Computed values

| Formula | System | Method | Clamped-ion term e33^(0) [C/m²] | Relaxed-ion minus clamped-ion piezoelectric constant e33 [C/m²] | Frozen-ion elastic constant C33 [GPa] |
|---|---|---|---|---|---|
| La-doped wurtzite Al₀.₈₃Sc₀.₁₇N with La on 12.5% of cation sites | stress-free, one quasi-random Al34Sc8La6N48 cell, single domain | r2SCAN+rVV10 | -0.61 | 2.69 | 363 |